Simulation summary

HgCu2SiTe2S2 (C2) was studied in HSE06+SOC, where its undoped conductivity over relaxation time (600 K) equals 0.00025 ×10¹⁸ per Ω m s and its undoped conductivity over relaxation time (900 K) equals 0.012 ×10¹⁸ per Ω m s.
Within HSE06+SOC, Sb2Se3 (C2/m) is found to have a undoped conductivity over relaxation time (600 K) of 0.0047 ×10¹⁸ per Ω m s and a undoped conductivity over relaxation time (900 K) of 0.12 ×10¹⁸ per Ω m s.